reaction Mo(PhEt)2* → Mo(cyclo[C(CHCH3)CHCHCHCHCH])(PhEt)* + H* on Mo(321) precovered with 5.4 CO per nm², 1.67 nm² cell, PhEt: ethylbenzene by harmonic transition-state theory on RPBE//rev-vdW-DF2 (remark: the barrier may be too low, as DFT didn't follow the whole path; may be too fast, as any rise to the separated fragments isn't counted) -> log10 of the reaction probability per collision from the gas (300 °C, if the layer doesn't block it) -6.6
dissociation of adsorbed H₂ into 2 adsorbed H on Ru(10-15) precovered with 2.4 N,N'-dimethylacetamidinate per nm², 1.69 nm² cell, Me-amd: N,N'-dimethylacetamidinate by harmonic transition-state theory on rev-vdW-DF2 (remark: this method missed its lab check on clean surfaces' barriers; any barrier to entering the layer is left out) -> log10 of the reaction probability per collision from the gas (300 °C, if the layer doesn't block it) -0.3